First-principles data

cyclo[C(CHCH2)CH(O)CHCHCHCH](ads) on Ru(10-15) by rev-vdW-DF2 => sum of net atomic Bader charges over the adsorbate -0.87 e, adsorption-induced work function shift Δφ for a surface area of 1.35 nm² per adsorbate -0.52 eV, highest adsorbate normal-mode frequency (harmonic approximation) 3089 1/cm